| formula | space group | case | functional | N(E) within ~0.2 eV of EF [states/eV per atom] | spin polarization near the Fermi level [%] | max. atomic spin moment ms [Bohr magnetons] |
|---|---|---|---|---|---|---|
| Ta3Pt4 | - | (110) film, about 7 Å thick, with Mo for the outermost Ta | DFT (r2SCAN) | 0.763 | -0.28 | 1.216 |
| Mn4CrNb5 | P4/mmm | (110) facet, 8.6 Å thick layer | DFT-PBEsol | 0.935 | -12.07 | 1.373 |